Computed values

Ba2NpS4 [Pbam, orthorhombic] / r²SCAN+rVV10 / average partial charge on barium by Bader partitioning 1.47 e / average partial charge on neptunium by Bader partitioning 2.07 e / average partial charge on sulfur by Bader partitioning -1.25 e
Ba3Lu4O9 [R3] / r2SCAN / average partial charge on barium by Bader partitioning 1.53 e / average partial charge on lutetium by Bader partitioning 2.13 e / average partial charge on oxygen by Bader partitioning -1.46 e
LaMgAg2 [Fm-3m, cubic] / r2SCAN / average partial charge on lanthanum by Bader partitioning 1.39 e / average partial charge on magnesium by Bader partitioning 1.32 e / average partial charge on silver by Bader partitioning -1.36 e
CsZrBS4 [P21/m, monoclinic] / r2SCAN / average partial charge on cesium by Bader partitioning 0.84 e / average partial charge on zirconium by Bader partitioning 2.20 e / average partial charge on boron by Bader partitioning 1.61 e / average partial charge on sulfur by Bader partitioning -1.16 e
Sr2SnN [Cmcm, orthorhombic] / r²SCAN+rVV10 / average partial charge on strontium by Bader partitioning 1.35 e / average partial charge on tin by Bader partitioning -0.76 e / average partial charge on nitrogen by Bader partitioning -1.94 e
ZrPd5In4 [P4/mmm, tetragonal] / r2SCAN / average partial charge on zirconium by Bader partitioning 1.72 e / average partial charge on palladium by Bader partitioning -0.78 e / average partial charge on indium by Bader partitioning 0.55 e
Zr3Rh2Au [P4/mmm, tetragonal] / r2SCAN / average partial charge on zirconium by Bader partitioning 1.56 e / average partial charge on rhodium by Bader partitioning -1.61 e / average partial charge on gold by Bader partitioning -1.46 e
FrLuTe4 [P4/nbm, tetragonal] / r²SCAN+rVV10 / average partial charge on francium by Bader partitioning 0.78 e / average partial charge on lutetium by Bader partitioning 1.78 e / average partial charge on tellurium by Bader partitioning -0.64 e
Ba2Mg3Zn6 [Cmmm, orthorhombic] / r2SCAN / average partial charge on barium by Bader partitioning 1.26 e / average partial charge on magnesium by Bader partitioning 1.15 e / average partial charge on zinc by Bader partitioning -0.99 e
Fr3Br2Cl [P-3m1, trigonal] / r²SCAN+rVV10 / average partial charge on francium by Bader partitioning 0.85 e / average partial charge on bromine by Bader partitioning -0.84 e / average partial charge on chlorine by Bader partitioning -0.87 e
C5H5AuClNO [P-1, triclinic] / r²SCAN+rVV10 / average partial charge on nitrogen by Bader partitioning -1.29 e / average partial charge on hydrogen by Bader partitioning 0.26 e / average partial charge on gold by Bader partitioning 0.23 e / average partial charge on carbon by Bader partitioning 0.30 e / average partial charge on oxygen by Bader partitioning -1.15 e / average partial charge on chlorine by Bader partitioning -0.59 e
C16H24Br2O8 [P-1] / r²SCAN+rVV10 / average partial charge on carbon by Bader partitioning 0.40 e / average partial charge on hydrogen by Bader partitioning 0.13 e / average partial charge on oxygen by Bader partitioning -1.20 e / average partial charge on bromine by Bader partitioning -0.03 e
SrCaPd2Ga4 [Amm2, orthorhombic] / r2SCAN / average partial charge on strontium by Bader partitioning 1.35 e / average partial charge on calcium by Bader partitioning 1.40 e / average partial charge on palladium by Bader partitioning -1.11 e / average partial charge on gallium by Bader partitioning -0.13 e
TaVFe2 [P4/mmm, tetragonal] / r2SCAN / average partial charge on tantalum by Bader partitioning 0.71 e / average partial charge on vanadium by Bader partitioning 0.83 e / average partial charge on iron by Bader partitioning -0.77 e
Y2TaPt4Ga3 [P-4m2] / r2SCAN / average partial charge on yttrium by Bader partitioning 1.82 e / average partial charge on tantalum by Bader partitioning 1.33 e / average partial charge on platinum by Bader partitioning -1.48 e / average partial charge on gallium by Bader partitioning 0.32 e
LaRhAg2 [I4/mmm, tetragonal] / r2SCAN / average partial charge on lanthanum by Bader partitioning 1.37 e / average partial charge on rhodium by Bader partitioning -0.84 e / average partial charge on silver by Bader partitioning -0.26 e
VRh [P4/mmm] / r2SCAN / average partial charge on vanadium by Bader partitioning 1.03 e / average partial charge on rhodium by Bader partitioning -1.03 e
TiH2Br3 [P63/mmc, hexagonal] / r²SCAN+U+rVV10 / average partial charge on titanium by Bader partitioning 1.78 e / average partial charge on hydrogen by Bader partitioning 0.00 e / average partial charge on bromine by Bader partitioning -0.59 e
Cs2SrCaAs2 [P-4m2, tetragonal] / r²SCAN+rVV10 / average partial charge on cesium by Bader partitioning 0.68 e / average partial charge on strontium by Bader partitioning 1.33 e / average partial charge on calcium by Bader partitioning 1.38 e / average partial charge on arsenic by Bader partitioning -2.04 e
RbZnIF2 [Cmcm] / r²SCAN+rVV10 / average partial charge on rubidium by Bader partitioning 0.87 e / average partial charge on zinc by Bader partitioning 1.32 e / average partial charge on iodine by Bader partitioning -0.61 e / average partial charge on fluorine by Bader partitioning -0.79 e
Li3Co4O8 [R-3m, rhombohedral] / r²SCAN+U / average partial charge on lithium by Bader partitioning 0.91 e / average partial charge on cobalt by Bader partitioning 1.53 e / average partial charge on oxygen by Bader partitioning -1.11 e
CaMgZn17 [R3m] / r2SCAN / average partial charge on calcium by Bader partitioning 1.34 e / average partial charge on magnesium by Bader partitioning 1.59 e / average partial charge on zinc by Bader partitioning -0.17 e
In4GaSn2 [R-3m] / r2SCAN / average partial charge on indium by Bader partitioning 0.14 e / average partial charge on gallium by Bader partitioning -0.14 e / average partial charge on tin by Bader partitioning -0.21 e
NaCa2OsO6 [P21/c, monoclinic] / r2SCAN / average partial charge on sodium by Bader partitioning 0.87 e / average partial charge on calcium by Bader partitioning 1.62 e / average partial charge on osmium by Bader partitioning 2.76 e / average partial charge on oxygen by Bader partitioning -1.14 e